Calculations on substitutional O complexed with substitutional As in diamond (carbon) (charge +1, Cs symmetry, atom: the defect's O, with 2 C and 1 As as neighbours) with RPBE at r2SCAN's lattice yield a highest local vibrational mode (LVM) frequency with only this atom allowed to move of 850 cm⁻¹.